First-principles data

Crystal; Method; Height of Mg above the clean surface's top atoms [Å]; Displacement of Mg from the lattice site [Å]; Distance from Mg to the nearest Ru [Å]; Bader charge of Mg [e]; Largest displacement of a host atom [Å]
substitutional Mg impurity at a lattice site 4.4 Å beneath the (10-11) surface of Ru; rev-vdW-DF2; -4.34; 0.03; 2.69; 1.50; 0.09